Computed values

- VCrNi10 in C2/m, No. 12: DFT-PBEsol formation energy -0.1 eV/atom
- Cd3Hg3Se5Te in P3m1, No. 156, biaxially strained by -1.5% in the (10-10) plane: DFT-PBEsol (remark: without LO-TO splitting) highest zone-center phonon 190 cm-1
- ordered Ga0.2Al0.8N in Imm2, No. 44: N12 (remark: doubtful) electron effective mass 0.38 m_e
- PdGa2S4 in C2/m, No. 12, using the FeGa2S4 cell parameters: r2SCAN+rVV10 lowest optical phonon at the zone centre (negative if imaginary) 30.93 cm⁻¹
- Ti2CoP in Amm2, No. 38: DFT-PBEsol (remark: without LO-TO splitting) highest zone-center phonon 403 cm-1
- Ta4AgPd5 in Cmmm, No. 65: HSE12 calculated band gap 0.0 eV
- Cd2Hg2SeS3 in C2, No. 5: DFT (LDA) (remark: without LO-TO splitting) highest zone-center phonon 288 cm-1
- ordered K1.5Na0.5Te in P-4m2, No. 115: hybrid DFT (HSE06) calculated band gap 2.8 eV